DFT results

Mo6PtGe (Pm-3, cubic) was studied in r2SCAN, where its Mo–Mo nearest-neighbor distance equals 2.44 Å, its minimum Mo–Ge interatomic distance equals 2.76 Å and its minimum Mo–Pt interatomic distance equals 2.78 Å.
Nb2V3Pt (P63/mmc, hexagonal) was studied in r2SCAN, where its V–V nearest-neighbor distance equals 2.39 Å, its minimum V–Pt interatomic distance equals 2.60 Å and its minimum Nb–Pt interatomic distance equals 2.93 Å.
LaY2Ir9 (R-3m, rhombohedral) was studied in r2SCAN, where its Ir–Ir nearest-neighbor distance equals 2.63 Å, its minimum Y–Ir interatomic distance equals 3.06 Å and its minimum La–Ir interatomic distance equals 3.07 Å.
Within r2SCAN+U, ZnMnSnO4 (P4122, tetragonal) is found to have a minimum Sn–O interatomic distance of 2.04 Å, a minimum Mn–O interatomic distance of 2.05 Å and a minimum Zn–O interatomic distance of 2.06 Å.